FeCo₅Zn₂ [I4/mmm], (100) slab, slab thickness = 5.9 Å
functional: DFT (PBEsol)
density of states within about 0.2 eV of the Fermi level: 1.013 states/eV per atom
spin polarisation near the Fermi level: -67.18 %
largest spin moment on one atom: 2.766 μB

Ti₃WGeSi₇ [P2], neutral Ge-on-Si antisite (site 7 of 7), supercell of 36 atoms
functional: DFT (PBEsol)
density of states within about 0.4 eV of the Fermi level: 0.311 states/eV per atom

In₄Ga₄SSe₇ [Cm], neutral S-on-In antisite (site 3 of 4), supercell of 48 atoms
functional: r2SCAN+rVV10
net spin moment of the cell: 0.971 μB
largest spin moment on one atom: 0.446 μB

MgSc₆SnN₈ [P4̄2m]
functional: MS-PBEl
calculated widest gap near the Fermi level: 2.062 eV
calculated gap between filled and empty levels: 2.062 eV

HfMoO₄ [Cmmm], (100) slab, slab thickness = 10.0 Å
functional: r2SCAN+rVV10
density of states within about 0.2 eV of the Fermi level: 0.323 states/eV per atom
spin polarisation near the Fermi level: 99.97 %
largest spin moment on one atom: 1.488 μB

Sn₃AsTe₂ [C2/m], (001) slab, slab thickness = 19.7 Å
functional: r2SCAN meta-GGA
surface energy: 0.2 J/m²

GeGaSbSe [P3m1], two-dimensional crystal, 1 layer thick
functional: optB86b-vdW
remark: doubtful
ionization energy: 5.0 eV

SrCaIr₂Si₂ [P4mm], Ni dopant on an Ir site, 1 in every 8 substituted
functional: r2SCAN meta-GGA
lattice constant a: 4.054 Å
lattice constant c: 8.039 Å
mean distance from the doped site to its 4 nearest neighbours: 2.382 Å
change in volume per atom: -0.364 %

CrRh [P4/mmm], (110) slab, slab thickness = 7.4 Å
functional: PBEsol+DMFT
remark: doubtful: the result may owe much to the strain of another method's geometry
largest lasting moment of a d shell in the paramagnet: 4.211 μB
largest instantaneous moment of a d shell: 4.324 μB

Ba₄PBiO [I4mm], neutral vacant P site, 35-atom supercell, referenced to the pure elements
functional: r2SCAN meta-GGA
formation energy: 3.7 eV

rhombohedral BiAlO₃ [R3c], Pt dopant on a Bi site, 1 in every 8 substituted
functional: HSE06 hybrid DFT
remark: doubtful: the result may have an error that comes from the set-up or the analysis
mean distance from the doped site to its 6 nearest neighbours: 2.211 Å

Ag₂Pd₃Sn [C2/m], (010) slab, slab thickness = 8.3 Å
functional: r2SCAN meta-GGA
density of states within about 0.2 eV of the Fermi level: 0.429 states/eV per atom

Ca₄MgTe₅ [R3̄m], neutral vacant Te site (site 1 of 3), 30-atom supercell, referenced to the pure elements
functional: DFT (PBEsol)
formation energy: 3.9 eV

B-type Eu₂O₃
functional: HSE06 hybrid DFT
largest spin moment on one atom: 5.955 μB

ScRh6P4 [P-6], Ru substituting for Rh (11-fold site), 1 in 18
functional: DFT (PBEsol)
density of states within about 0.4 eV of the Fermi level: 0.478 states/eV per atom

Lu₂O₂Se [P6₃/mmc], (112̄0) slab, slab thickness = 5.6 Å
functional: r2SCAN meta-GGA
calculated smallest direct gap: 2.433 eV

MnFe₂ZnN [P4/mmm], neutral Mn-on-Zn antisite, 30-atom supercell, referenced to the pure elements
functional: r2SCAN meta-GGA
formation energy: 0.3 eV

Sr2UNiO6 [Fm-3m]
functional: DFT (PBEsol)
remark: doubtful
magnetic moment: 0.2 μB per atom

Sr₂Pd₃AuSnGe₃ [Cm]
functional: DFT (PBEsol)
density of states within about 0.4 eV of the Fermi level: 0.475 states/eV per atom
energy of mixing from Sr2Pd4SnGe3 and Sr2Au4SnGe3 in the P-4m2 structure: -0.576 meV/atom

ordered HfS₀.₅Se₁.₅ [P3m1], Bi dopant on a Hf site (next to 6 Se), 1 in every 8 substituted
functional: rev-vdW-DF2
substitution energy: 4.2 eV

chalcopyrite MgSiP₂, Re dopant on a Mg site, 10% Re doping
functional: r2SCAN meta-GGA
net spin moment of the cell: 1 μB
largest spin moment on one atom: 0.371 μB

Zr₂TiNb₂N₅ [I4mm]
functional: HSE12s
calculated band gap: 0.0 eV

Ni₆CuAgSnPb₁₁ [Pm]
functional: HISS
calculated band gap: 0.0 eV

ScZr₅Zn₄ [P4/mmm]
functional: HISS
calculated band gap: 0.0 eV

Bi2Sb4O8BrCl [I4/mmm]
functional: r2SCAN meta-GGA
bulk modulus: 76 GPa

Ta3Nb2CrC6 [P3m1], Mn substituting for Cr, 1 in 4
functional: PBEsol+DMFT
largest lasting moment of a d shell in the paramagnet: 1.682 μB
largest instantaneous moment of a d shell: 2.405 μB

MgCu₂Zn₁₀ [P1̄], neutral Mg-on-Cu antisite, 26-atom supercell, referenced to the pure elements
functional: HSE06 hybrid DFT
remark: doubtful: it includes the strain energy of another functional's geometry
formation energy: 1.0 eV

BaPdSeS [P2₁/m]
functional: DFT (PBEsol)
bulk modulus: 41 GPa

LaTa2Fe3 [P4/mmm], (110) surface, 6.4 Å film
functional: r2SCAN meta-GGA
magnetic moment: 0.7 μB per atom

CuNiV2O7 [Cc]
functional: r2SCAN meta-GGA
volume: 13 Å³ per atom

CoAlSi [P2₁/m]
functional: HLE17
remark: doubtful: the average over energy may be far from the value at the Fermi level itself, and can even change the other way
density of states within about 0.4 eV of the Fermi level: 0.455 states/eV per atom

K₂NaCuF₆ [Fm3̄m], Hg dopant on a Cu site, 1 in every 4 substituted
functional: DFT (PBEsol)
calculated widest gap near the Fermi level: 3.252 eV
calculated gap between filled and empty levels: 0.000 eV